Compound & Symmetry & Case & Functional & Remark & Result \\
\hline
perite (BiClO₂Pb) & - & (1 1 0) surface plane, 10.2 Å thick film & PBEsol & - & electron affinity 3.17 eV \\
CoAu8 & I4/mmm & (100) surface, 13.0 Å film & r2SCAN & not the ground state; doubtful: the cells may be in different spin or electronic states, so their differences needn't come from the stated change & density of states within about 0.2 eV of the Fermi level 0.402 states/eV per atom; spin polarisation near the Fermi level -25.20 %; largest spin moment on one atom 2.331 μB \\
Hf2Zr2C2SO & P2/m & - & r2SCAN & - & density of states within about 0.4 eV of the Fermi level 0.262 states/eV per atom; energy of mixing from Zr4C2SO and Hf4C2SO in the R-3m structure 3.446 meV/atom \\
hexagonal perovskite Ba₅O₁₅Ta₄ & - & - & HSE06 & doubtful: it includes the strain energy of another functional's geometry & energy of formation -3.16 eV per atom \\
ScZr8 & P6/mmm & (10-10) surface, 14.9 Å film & LDA & - & density of states within about 0.2 eV of the Fermi level 1.226 states/eV per atom \\
YPd4Zn8 & C2/m & Mg substituting for Zn (12-fold site), 1 in 16 & r2SCAN & - & density of states within about 0.4 eV of the Fermi level 0.420 states/eV per atom \\
B₃CsH₃ & #225 & neutral interstitial copper (Cuᵢ), vs. pure elements, 28 atoms/cell & PET-OMat-S (machine-learned potential) & - & defect formation energy 2.01 eV \\
Al₆Cu₃Ni & #156 & - & LDA & - & density of states within about 0.4 eV of the Fermi level 0.248 states/eV per atom \\
Cu₂Ti(0 1 0) slab & #63 & 11.3 Å thick film & SCAN+rVV10 & - & work function 4.72 eV \\
Cd3Hg4Te7 & Cm & Sb substituting for Hg (site 2 of 4), 1 in 8 & LDA & doubtful: it includes the strain energy of another functional's geometry & substitution energy 1.64 eV \\
Cr₂PdTe₆ & #162 & two-dimensional structure, 1 ML & r2SCAN+rVV10 & - & work function 5.30 eV \\
NiY₃Zn₂ & #10 & - & HSE06 & - & computed band gap 0.00 eV \\